Simulation summary

La-V co-doped m-Hf0.5Zr0.5O2 (P21/c), 9.38 cat% La and 9.38 cat% V, fully relaxed Hf13Zr13La3V3O64 supercell, one special quasi-random structure; HSE (remark: not checked against measurements); mean electronic dielectric constant 4.53
rocksalt-structured AlN with 4.17% of its cation sites taken by Li and 4.17% by Ta, fully relaxed Al44Li2Ta2N48 supercell, one special quasi-random structure; r2SCAN+rVV10 (remark: not checked against measurements); unit-cell edge length a 4.065 Å
anion-doped polar o-Hf0.5Zr0.5O2 with 3.12% of the anion sites occupied by C and 3.12% of the O sites vacant as charge compensation, fully relaxed Hf16Zr16C2O60 supercell, one special quasi-random structure; r2SCAN+rVV10; effective coordination of O atoms 3.4; mean bond length of oxygen atoms 2.139 Å
HfO2 with an interfacial layer of SiO2 on Si0.75Ge0.25(001) strained to match silicon, Si atom (bonded to 3 Si at 2.30 to 2.33 Å; 2.6 Å from the defect's centre; 4.6 Å into the Si0.75Ge0.25 from the Si0.75Ge0.25/SiO2 interface at the channel's upper face) at C on Si's site with added H (charge -1; 3.0 Å into the Si0.75Ge0.25 from the Si0.75Ge0.25/SiO2 interface at the channel's upper face) in a stack; r2SCAN ΔSCF on HSE06 geometries (remark: atoms' shifts narrowly missed their lab check; one small model of the interface; the alloy is an ordered stand-in; the frozen core made Si's shifts 12% too large in test molecules); Si 2p BE shift (reference: mean line position inside defect-free Si0.75Ge0.25) -1.40 eV
the gas-phase ion-pair formation e⁻ + CoCp(CO)(OH2) → CoCp(CO)⁻ + H2O⁺ + e⁻; r2SCAN-D4//ωB97X-D3(BJ) (remark: not checked against measurements; a ground state's spin is unsure); thermochemical reaction threshold ΔE(0 K) 11.59 eV
hydroxylated rutile SnO2 (110) surface with terminal and bridging OH densities of 4.7 and 4.7 nm⁻² respectively, reaction O-SnBr3* + H2O → O-SnBr2(OH)* + HBr (co-reactant's ligand exchange; following O-H* + SnBr4 → O-SnBr3* + HBr; the grafted Sn is bonded to one O and one OH of the surface), lateral cell area of 1.29 nm²; r2SCAN+rVV10 (remark: sensitive to the slab's thickness); d(Sn-O) of the new bond, product 2.02 Å
diamond-cubic Ge (Fd-3m), vanadium (V, which isn't a vacancy) on Ge's site, in its lowest form at each charge; HSE; one third of the trace of the isotropic elastic dipole tensor, Tr(P)/3, in the -1 charge state with the Fermi energy at the valence-band edge (positive if the defect expands the lattice) 2.5 eV
sulfur-doped AlP (F-43m) with a dopant concentration of 7.6×10²⁰ atoms/cm³ (3.12% of the phosphorus replaced), non-SOC calculation, ordered array of neutral impurities, host at its undoped r2SCAN lattice constants; TASK on r2SCAN geometries (remark: not checked against measurements); impurity potential seen by electrons 0.00 eV from EC at a crystal momentum transfer of 1.15 Å⁻¹ (rms matrix element × V_cell) 54 eV Å³
amorphous In-Ga-Zn oxide (In:Ga:Zn = 1:1:4), Zn atom (neighbours O at 1.90 and 1.92 Å; H at 1.60 Å; nearest metal Zn at 2.98 Å; 1.6 Å from the defect) at an O vacancy with one H 3.0 Å away (charge -1; as H on metal; the missing O was bonded to 1 In and 2 Zn; the metals nearest to the vacant site are In at 1.5 Å, Zn at 1.7 Å, Zn at 2.6 Å, Ga at 3.1 Å and Zn at 3.1 Å); r²SCAN (remark: not checked against measurements; a learned potential made the glass; metals trap two of the electrons, and in HSE06 such forms are almost never as stable as charge +1; without the cell's charged background, about 0.2 eV higher per unit of positive charge; with the core hole its sign may differ); initial-state Zn 1s binding energy relative to the average for zinc in the defect-free film 0.80 eV; ΔEB(Zn 1s, initial state) with respect to the same site in the defect-free cell 0.99 eV
zircon-type ZrSiO4, phosphorus–vacancy complex (P_Si–Va_Si), charge 0, spin 1/2, about Cs symmetry, nucleus: Zr with 8 O at 2.11 to 2.26 Å, 2.15 Å from the atom with the most spin; r2SCAN on HSE06 geometries (remark: the isotropic part lacks core polarization; in a test radical the isotropic part was over 25% off the all-electron value); ⁹¹Zr anisotropic hyperfine coupling constant b (A∥ = a + 2b) -0.51 MHz
OH-terminated amorphous HfO2 (6.7 OH nm⁻²), C atom (bonded to H and 2 C; one of 5 alike) of intact adsorbed aniline, adsorbed at an areal density of 0.84/nm²; r2SCAN ΔSCF on r2SCAN+rVV10 geometries (remark: not checked against measurements; one small patch, and a learned potential made the glass); C 1s XPS chemical shift vs. C bonded to H and 2 C in gaseous aniline, mean of 5 such atoms -0.45 eV; initial-state part of the C 1s shift (relative to C bonded to H and 2 C in gaseous aniline, a mean over 5 such atoms) 0.64 eV; final-state (screening) part of the C 1s shift (relative to C bonded to H and 2 C in gaseous aniline, a mean over 5 such atoms) -1.09 eV
α-cristobalite SiO2(101) with 4.9 single silanols per nm², band of the umbrella of CH3 bonded to O (one mode per cell) at the reacting site after the step O-H* + Hf(MeCp)2Me(OMe) → O-Hf(MeCp)Me(OMe)* + MeCpH, 1.6 nm² cell; rev-vdW-DF2 (remark: such values missed their lab check in r2SCAN+rVV10; the product may have lower forms); harmonic frequency ω 1423 1/cm
monoclinic InGaZnO4 (IGZO) (#10), tin–vacancy complex (Sn_In–Va_Zn), cations ordered, In site, first shell of 6 O with mean distance 2.19 Å, m_tot = 1 μB at q = 0 and 0 μB at q = -1; r²SCAN (remark: one charge is never the lowest (negative U); from an extrapolated curve; such barriers missed their lab check, and real ones can be far lower); Marcus activation energy for electron capture by the defect in charge state 0 0.87 eV; classical thermal barrier for hole capture from the 1D configuration-coordinate model, starting charge state -1 0.02 eV; Marcus barrier for hole capture in charge state -1 0.02 eV
interstitial fluorine just below the aluminum-terminated (110) surface of Al3Ti, least tightly bound of 4 adsorbed F per cell (5.7 per nm²), incorporated at its most favorable site up to 2.15 Å into the slab, with the others kept on the surface; rev-vdW-DF2 (remark: this method missed its lab check on pure metals); energy with respect to surface-adsorbed F 1.69 eV
the reaction SiH3Cl* → SiH2Cl* + H* on Si-terminated NbSi2(10-12) precovered with 6.5 Br per nm², 1.53 nm² cell; optB88-vdW//rev-vdW-DF2 (remark: the same calculation in rev-vdW-DF2 missed its lab check on clean surfaces' barriers; the surface itself rearranges; the layer rearranges into a higher form than its reference, and a lower one may exist; getting through the layer probably has a higher barrier; it binds differently on the clean surface); transition-state destabilisation relative to the clean surface, both energies referenced to the gas (positive = less stable) 1.39 eV
4H-SiC (P63mc), Ag on Si's site, 4H polytype, hexagonal (h) Si site, charge -1, 2 unpaired electrons, no free-carrier scattering, averaged over directions; HSE06 (partly with r2SCAN force constants) + T-matrix and Boltzmann transport (remark: the same calculation in r2SCAN missed its lab check on dopants that give free carriers; the defect's scattering is probably a little low; leaves out scattering by the defect's spin or reorientation; may not be converged in the phonon mesh; rough, as it's largely extrapolated to long waves; rough, as its electronic state depends on the k-points; the force constants are rough); phonon heat conductivity for 1 × 10²¹ defects per cubic centimeter at room temperature 37.4 W/(m·K)